Calculated properties

low cristobalite (silicon dioxide); rigid-ion Morse (force field); energy relative to the P3121 phase: 58.11 meV per atom
cubic elemental selenium [Pm-3m]; PBE+D3(BJ) (remark: doubtful); energy relative to the P3121 phase: 101.5 meV per atom